Calculated properties

Ta14SiGe (Cmmm) | BEEF-vdW (remark: doubtful: it includes the strain energy of another functional's geometry) | Ta7Ge–Ta7Si mixing energy (I4/mmm endmembers as reference): 0.255 meV/atom